{"formula": "cubic TlBi(110) surface", "sg": "F-43m", "case": "7.4 Å thick", "xc": "PBE", "mean nearest-neighbour distance [Å]": 3.017, "film thickness measured between the outermost atomic centers [Å]": 5.484, "min. internuclear distance [Å]": 3.015}
{"formula": "rhombohedral Li2TaSbO6(11-20) surface", "sg": "R-3", "case": "7.8 Å thick", "xc": "PBE", "mean nearest-neighbour distance [Å]": 1.925, "film thickness measured between the outermost atomic centers [Å]": 7.459, "min. internuclear distance [Å]": 1.806}
{"formula": "orthorhombic ordered Mg0.6Zn0.4O(010) surface", "sg": "Immm", "case": "4.3 Å thick", "xc": "PBE", "mean nearest-neighbour distance [Å]": 2.125, "film thickness measured between the outermost atomic centers [Å]": 2.256, "min. internuclear distance [Å]": 2.109}
{"formula": "rhombohedral SnGeSeTe(11-20) surface", "sg": "R3m", "case": "6.4 Å thick", "xc": "PBE", "mean nearest-neighbour distance [Å]": 2.664, "film thickness measured between the outermost atomic centers [Å]": 4.257, "min. internuclear distance [Å]": 2.562}